Simulation summary

Compound & Space group & Method & Result \\
\hline
tetragonal intermetallic Y$_2$PdMn$_3$Ga$_4$ & #115 & GGA-PBEsol & transverse speed of sound in a polycrystal 2.153 km/s; elastic Debye temperature 277.7 K \\
LiNbCoAl & F-43m & r2SCAN meta-GGA & volume 12.9 Å³ per atom \\